MACE-MPA-0 (machine-learned potential) gives Ag₂PbBr₄ (C2/m) (remark: doubtful: the cell is unstable against strain in DFT) a bulk modulus K of 14 GPa.

MACE-MPA-0 (machine-learned potential) gives B₂Al₈P₂Sb₇As (Pm) a bulk modulus K of 65 GPa.